Computed values

amorphous-phase InGaZnO4, In atom (neighbours O at 2.05, 2.08, 2.13, 2.15 and 2.20 Å; nearest metal Zn at 2.98 Å; 3.14 Å from the defect) at an O vacancy holding one H (charge 0; as H on metal; the missing O was bonded to 1 In, 1 Ga and 2 Zn; nearest metals Zn at 2.0 Å, Zn at 2.0 Å, Ga at 2.5 Å, In at 2.6 Å and Ga at 3.3 Å) / HSE06 on r²SCAN geometries (remark: a learned potential made the glass; this form is never the stable one in HSE06) / s-channel spin population in the atom's projector augmented-wave sphere: 0.002 electrons / spin-up minus spin-down p occupancy of the atom's PAW sphere: 0.002 electrons / n_d↑ − n_d↓ in the atom's PAW sphere: 0.001 electrons